Simulation summary

ScGa5As (P2/m) was studied in DFT-r2SCAN, where its mass density equals 5.63 g/cm^3, its E_compound − E_competing phases equals 78 meV/atom, its atomization energy per atom equals 3.39 eV per atom and its Fermi-level density of states equals 0.21 per eV per atom.
Within DFT-r2SCAN, VFe2B4 (Immm, No. 71) is found to have a mass density of 6.13 g/cm^3, an atomization energy per atom of 6.01 eV per atom and a Fermi-level density of states of 0.379 per eV per atom.